Simulation summary

According to MACE-MPA-0 (machine-learned potential), manganese nickel nitride (Mn₂Ni₂N) in Cmmm has a GH of 72.87 GPa and a Young's modulus E in the Hill approximation of 189.9 GPa. At the HSE06 level, ordered Zn₀.₅Cd₀.₅Te in R3m shows a calculated minimum direct band gap of 1.498 eV.